H_i near the amorphous-SiO2/β-Ga2O3(010) heterointerface, 0.0 Å into the β-Ga2O3 from interface 2, bonded to 1 O at charge +1, bonded to 1 Ga at charge -1 by HSE06 (remark: one site in one model; one charge is only metastable; this method missed its lab check) -> Fermi-level position of the +1/-1 charge-state crossover above the β-Ga2O3 VBM 4.36 eV, transition level below conduction band of β-Ga2O3 (+1/-1) -0.17 eV, E(+1/-1) − E_V, with E_V of amorphous SiO2 4.09 eV, trap depth below the conduction band of amorphous SiO2, +1/-1 transition 3.38 eV
oxygen vacancy near the a-Al2O3/β-Ga2O3(-201) interface, 5.0 Å into the amorphous Al2O3 from interface 1 by TASK (remark: one site in one model; a metastable level in HSE06; the same calculation in HSE06 missed its lab check) -> Fermi-level position of the +1/0 charge-state crossover above the β-Ga2O3 VBM 3.71 eV